DFT results

With r²SCAN, we obtain for rhombohedral Ti3MnCo4 (#166) a highest magnetic moment on any atom of 3.51 μ_B, a spontaneous magnetization of 0.77 T, a spin polarization ratio at the Fermi energy (absolute value) of 65 % and a FM stabilisation energy against the most favourable competing order of 45 meV per magnetic atom.

With r2SCAN+rVV10, we obtain for tetragonal Nd2ZnSb4 (#115) an atomic volume of 27 Å³ per atom.

With r²SCAN, we obtain for ThAl12 (I4/mmm) a shear modulus of 40 GPa and a Young's modulus (Y) of 105 GPa.

Calculations on CrTa3S6 (P6322) with r²SCAN yield an E_f of -1.3 eV/atom.

Calculations on orthorhombic Mg2Pd5Cu (#55) with RPBE yield a ΔE_H (RPBE) of -0.48 eV.

With r²SCAN, we obtain for rhombohedral Ba8Pt5 (#166) a shear modulus of 11 GPa and a Young's modulus (Y) of 28 GPa.

With r2SCAN+U, we obtain for a neutral Mn vacancy in BaMnF4 (Cmc21) a ΔM_tot per vacancy of 3 μ_B.

Calculations on interstitial B in Co14Ni (P42/mnm) with r²SCAN yield a B binding energy (one added atom) of -0.42 eV, a relaxation volume of one B interstitial of 6.9 Å^3 and a ΔM_tot of the cell on adding one B atom of -0.67 μ_B.